When the (11-20) surface plane of hexagonal YInO3 (P6_3cm) is calculated with PET-MAD, on structures that it relaxed and DFT didn't (remark: on (11−20), O nearest to In, H to O), the barrier to splitting adsorbed H2O by a learned potential, which relaxed the structures is 0.29 eV and the transition-state energy for splitting H2O by a learned potential, which relaxed the structures is -0.81 eV. When the (001) surface plane of Zr3GeO8 (I-42m) is calculated with PET-MAD, on structures that it relaxed and DFT didn't (remark: on the second side of (001), O next to Zr, H to O), the barrier to splitting adsorbed H2O by a learned potential, which relaxed the structures is 0.26 eV, the transition-state energy for splitting H2O by a learned potential, which relaxed the structures is -0.95 eV and the energy of H2O's fragments side by side by a learned potential, which relaxed the structures is -1.14 eV. When the (100) surface plane of spinel CdIn2O4 (Fd-3m) is calculated with PET-MAD, on structures that it relaxed and DFT didn't (remark: on (100), O next to In, H to In and O), the barrier to splitting adsorbed H2O by a learned potential, which relaxed the structures is 0.80 eV and the transition-state energy for splitting H2O by a learned potential, which relaxed the structures is -0.58 eV. When the (001) surface plane of Ca2Pd2Ag (Immm) is calculated with PET-MAD, on structures that it relaxed and DFT didn't (remark: on (001), nearest to Ca and Pd), the barrier to splitting adsorbed H2O by a learned potential, which relaxed the structures is 0.24 eV, the transition-state energy for splitting H2O by a learned potential, which relaxed the structures is -0.67 eV and the energy of H2O's fragments side by side by a learned potential, which relaxed the structures is -2.28 eV.